First-principles data

HfSeTe (C2/m) by r²SCAN+rVV10 → lowest optical phonon at the zone centre (negative if imaginary) 57.09 cm⁻¹
Cu3N (P6_322) by MACE-MPA-0 (machine-learned potential) → lowest optical phonon at the zone centre (negative if imaginary) 78.43 cm⁻¹
W5AlTa4 (P4/mmm), (001)-plane biaxial strain: +1%, cell clamped out of plane by DFT (PBEsol) → lowest optical phonon at the zone centre (negative if imaginary) 46.55 cm⁻¹
Al2SeSI2 (P-1) by BEEF-vdW → lowest optical phonon at the zone centre (negative if imaginary) 17.64 cm⁻¹
CuAgPS4 (I-4) by hybrid DFT (HSE06) → lowest optical phonon at the zone centre (negative if imaginary) 46.51 cm⁻¹
AuNb (P4/nmm) by MACE-MPA-0 (machine-learned potential) → lowest optical phonon at the zone centre (negative if imaginary) 54.29 cm⁻¹
Ca2Si3O8 (C2/m) by rigid-ion Morse (force field) (remark: doubtful: it relaxed to a cell whose proportions differ from the given one's by over 8%) → lowest optical phonon at the zone centre (negative if imaginary) -37.28 cm⁻¹
MgCaBa (I4mm), (110)-plane biaxial strain: +2%, cell clamped out of plane by PET-OMat-S (machine-learned potential) → lowest optical phonon at the zone centre (negative if imaginary) 81.00 cm⁻¹
NbCr2C2 (R-3m), -0.75% uniaxial strain along [1-100] by DFT (PBEsol) → lowest optical phonon at the zone centre (negative if imaginary) 146.4 cm⁻¹
GaGe2Sb (I-42d) by SevenNet-l3i5 (machine-learned potential) → lowest optical phonon at the zone centre (negative if imaginary) 53.94 cm⁻¹
Rh3La2Ge (R-3m), (0001) biaxial strain, ε = -3% by DFT (PBEsol) → lowest optical phonon at the zone centre (negative if imaginary) 67.85 cm⁻¹
L12 Pd3Cr, +2.25% [110]/[001] shear strain by DFT (PBEsol) (remark: not the ground state) → lowest optical phonon at the zone centre (negative if imaginary) 145.6 cm⁻¹
Al3N2P (P31m) by DFT (PBEsol) → lowest optical phonon at the zone centre (negative if imaginary) 164.9 cm⁻¹, mean electronic relative permittivity 6.611, mean lattice thermal conductivity at 300 K 36.20 W/(m K), lattice thermal conductivity across the c axis at 300 K 35.09 W/(m K), lattice thermal conductivity along the c axis at 300 K 38.41 W/(m K), mean lattice thermal conductivity at 300 K with a single isotope of each element 36.21 W/(m K)
Mo2PtRh (P4/mmm) by PET-MAD-S 1.6 (machine-learned potential) → lowest optical phonon at the zone centre (negative if imaginary) 120.0 cm⁻¹
MoHfGe4 (C2/m) by hybrid DFT (HSE06) → lowest optical phonon at the zone centre (negative if imaginary) 128.9 cm⁻¹
NbAlSr2O6 (I4/m), [110] axis strained uniaxially by -2.4% by DFT (r2SCAN) (remark: doubtful) → lowest optical phonon at the zone centre (negative if imaginary) -38.73 cm⁻¹, mean electronic relative permittivity 4.235, long-wavelength refractive index (mean over directions) 2.058